Computed values

According to r2SCAN+rVV10, R-3m RbHoS2(11-20) on Pnma GeSe(100) has an ideal work of separation of 0.495 J/m^2, a shortest interfacial contact distance of 2.39 Å and an interfacial dipole shift of -1.20 eV.

According to r2SCAN+rVV10, Fm-3m Au(110) on Cmcm Al2TiO5(011), fit 2 has a shortest interfacial contact distance of 2.34 Å and an interfacial dipole shift of 0.727 eV.

At the r2SCAN+rVV10 with HSE06 band edges level, Bi(0001) on SnO2(100) (rutile structure) shows a ΦBn of -0.610 eV.

At the r2SCAN+rVV10 with HSE06 band edges level, monolayer Bi2Te3 stacked on monolayer MoTe2 (remark: unreliable, as it has next to no gap; this method failed a lab check: barrier for holes) shows a valence band discontinuity ΔEv (positive if higher in MoTe2) of 0.498 eV.